Simulation summary

Crystal	System	Theory	Remark	Thermochemical threshold Eth(0 K) [eV]
gas-phase ion-pair process e⁻ + TiF(OH)₂ → TiF(OH)⁺ + OH⁻ + e⁻	-	B2GP-PLYP-D3(BJ)//ωB97X-D3(BJ)	not checked against measurements	10.70
gas-phase dissociative ionization e⁻ + Ru(PhEt) → Ru + PhEt⁺ + 2 e⁻	PhEt: ethylbenzene	PBE0-D3(BJ)//ωB97X-D3(BJ)	not checked against measurements; an atom's spin-orbit lowering may be too small	10.30
electron ionization of gaseous Ga(SiH₃)₃ with neutral loss of Ga(SiH₃)₂ to leave SiH₃⁺ and 2 free electrons	-	r²SCAN-D4//ωB97X-D3(BJ)	not checked against measurements	11.00
gas-phase dissociative electron attachment e⁻ + SnMe2(tBu) → SnMe2⁻ + tBu	-	ωB97M-V//ωB97X-D3(BJ)	not checked against measurements	0.56
the gas-phase dissociative electron attachment e⁻ + tBuNHNH2 → (CH3)2CNHNH2 + CH3⁻	parent molecule: tert-butylhydrazine	r²SCAN-D4//ωB97X-D3(BJ)	not checked against measurements	3.14
gas-phase dissociative electron attachment e⁻ + BMe(OMe)2 → BMe(OMe)⁻ + OCH3	-	B2GP-PLYP-D3(BJ)//ωB97X-D3(BJ)	not checked against measurements	5.63
gas-phase dissociative electron attachment e⁻ + AsCl2(OtBu) → AsCl(OtBu) + Cl⁻	-	ωB97M-V//ωB97X-D3(BJ)	not checked against measurements	-0.27
the gas-phase dissociative electron attachment e⁻ + WF5(NEtMe) → WF5 + NEtMe⁻	-	r²SCAN-D4//ωB97X-D3(BJ)	not checked against measurements	2.75
gas-phase electron-impact dissociative ionization e + Si₂F₆ → SiF₃⁺ + SiF₃ + 2e	parent molecule: hexafluorodisilane	PBE0-D3(BJ)//ωB97X-D3(BJ)	not checked against measurements	12.77
gas-phase electron–TiCl₂(OH)₂ collision process yielding the TiCl(OH)₂⁺ fragment ion, a neutral Cl atom and 2 free electrons	-	ωB97M-V//ωB97X-D3(BJ)	not checked against measurements	11.96
gas-phase dissociative ionization e⁻ + SnHMe2 → SnMe2 + H⁺ + 2 e⁻	-	ωB97M-V//ωB97X-D3(BJ)	not checked against measurements	15.40
gas-phase dissociative ionization e⁻ + MgMe → Mg + CH3⁺ + 2 e⁻	-	r²SCAN-D4//ωB97X-D3(BJ)	not checked against measurements	11.30
electron ionization of gaseous C₄H₂ with neutral loss of CHCC to leave CH⁺ and 2 free electrons	parent molecule: butadiyne	B2GP-PLYP-D3(BJ)//ωB97X-D3(BJ)	this method's mean absolute error is over its lab check's limit	19.67
gas-phase ion-pair formation e⁻ + Hf(SiMe3)Cl3 → HfCl3⁻ + SiMe3⁺ + e⁻	-	PBE0-D3(BJ)//ωB97X-D3(BJ)	not checked against measurements	7.69
appearance of Cl⁺ from gaseous SnCl₃(NC₄H₈) under electron impact (co-products: SnCl₂(NC₄H₈) + 2 e⁻)	ligand: pyrrolidino	B2GP-PLYP-D3(BJ)//ωB97X-D3(BJ)	not checked against measurements	16.00
gas-phase dissociative ionization e⁻ + GeMe3(OH) → GeMe3 + OH⁺ + 2 e⁻	-	r²SCAN-D4//ωB97X-D3(BJ)	not checked against measurements	17.39